DFT results

Te replacing S in corundum-type indium sulphide (1-in-24 replacement) was studied in DFT-HSE06, where its energy of substitution equals 1.07 eV.